DFT results

Crystal & Space group & Method & Result \\
\hline
Bi7Al16NbSe32 & I4 & r²SCAN & density 4.83 g/cm³; energy above competing phases 33 meV/atom; cohesive energy 3.72 eV/atom \\
(012) orthorhombic TaRuP surface & Pnma & r²SCAN & work function 4.30 eV \\